Computed values

r2SCAN meta-GGA predicts that Al1 Ga7 P8 in F-43m has an energy of formation of -0.55 eV/atom. HSE06 hybrid DFT gives Cl on Se's site next to Mo on W's site in 2H-WSe2 in P63/mmc a binding energy (positive if they attract) (Cl_Se(+1) + Mo_W(0) → Cl_Se–Mo_W(+1)) of 0.05 eV and a binding energy (positive if they attract) (Cl_Se(0) + Mo_W(0) → Cl_Se–Mo_W(0)) of 0.32 eV. r²SCAN+rVV10 with HSE06 band edges predicts that antisite Se on the Sb sublattice (Se_Sb) in S3 Sb4 Se3 in Pmc2_1 (Wyck. 2b, frac. coords. 0.5 0.21 0.62) has a transition level above valence band (+1/-1) of 0.78 eV and a transition level below conduction band (+1/-1) of 0.71 eV. r²SCAN with HSE06 band edges gives Ga vacancy in GaVO4 in C2/m (remark: further charges may be stable) an emission width at 300 K (electron capture at charge +1) of 0.69 eV.